DFT results

We ran r²SCAN+rVV10 with HSE06 band edges on zirconium oxysulfide (110)/aluminum arsenide (110) and found that its valence band offset E_v(ZrOS) − E_v(AlAs) is -2.04 eV and its conduction band offset E_c(ZrOS) − E_c(AlAs) is -0.539 eV. When barium trisulfide (100)/gallium arsenide (111)B is calculated with r²SCAN+rVV10 with HSE06 band edges, the valence band offset E_v(BaS3) − E_v(GaAs) is -1.28 eV and the conduction band offset E_c(BaS3) − E_c(GaAs) is -0.129 eV. When a-Al0.5Si0.5O1.5N0.17/gallium nitride is calculated with r²SCAN (remark: a learned potential made the glass), the density of the insulating layer is 2.47 g/cm3 and the high-frequency dielectric constant of the insulator is 2.43. We ran r²SCAN+rVV10 on calcium iodide (0001) grown on Sr3P4(010) and found that its interfacial work of separation is 0.233 J m-2, its d_min (film–substrate) is 3.49 Å and its interface dipole potential step ΔV is -0.0937 eV. When LuNiSb(110) grown on Ga2AsP(112) [zincblende (110)] is calculated with r²SCAN+rVV10, the interfacial work of separation is 1.46 J m-2, the d_min (film–substrate) is 2.30 Å and the interface dipole potential step ΔV is -0.787 eV. We ran r²SCAN+rVV10 on SnSe2 on ZrS3 and found that its E_bind is 14.5 meV/Å², its interlayer distance is 3.40 Å and its potential step due to the interface dipole is 0.0762 eV. We ran r²SCAN+rVV10 with HSE06 band edges on KLaTe2(0001)/rhombohedral alumina(0001) and found that its valence band offset E_v(KLaTe2) − E_v(Al2O3) is 2.81 eV and its conduction band offset E_c(KLaTe2) − E_c(Al2O3) is -3.42 eV. When R3m InSe(0001) on R-3m KNdTe2(10-11), fit 2 is calculated with r²SCAN+rVV10 with HSE06 band edges (remark: 4f levels left out), the valence band offset E_v(InSe) − E_v(KNdTe2) is -0.795 eV and the conduction band offset E_c(InSe) − E_c(KNdTe2) is -1.26 eV. We ran r²SCAN+rVV10 on zirconium(10-10) grown on yttrium orthovanadate (110) (remark: this method failed a lab check: work of separation) and found that its interfacial work of separation is 3.22 J m-2. We ran r²SCAN+rVV10 on antimony telluride (0001) grown on Sr2SnS4(100) and found that its interfacial work of separation is 0.284 J m-2, its d_min (film–substrate) is 3.27 Å and its interface dipole potential step ΔV is 0.277 eV. We ran r²SCAN+rVV10 on a boron nitride/magnesium thioaluminate heterobilayer and found that its E_bind is 14.0 meV/Å², its interlayer distance is 3.58 Å and its potential step due to the interface dipole is -0.0599 eV. We ran r²SCAN+rVV10 with HSE06 band edges on monolayer SnSe2 on Ag(111) (remark: this method failed a lab check: a barrier's change between two contacts, against spectra) and found that its E_c − E_F at the interface is -0.0115 eV and its E_F − E_v at the interface is 1.45 eV.